formula & space group & case & theory & remark & Pt 4f XPS chemical shift vs. Pt on the Si site (q = 0) [eV] \\
\hline
beta-Si3N4 & P63/m & Pt on Si's site, charge -2, atom: Pt with 4 N at 1.92 to 2.34 Å and 1 Si at 2.42 Å, part of the defect & PBEsol ΔSCF on r²SCAN geometries & such values missed their lab check, which had only other elements; the ground state's spin is unsure; less sure, as charge may have moved towards the hole & -2.86 \\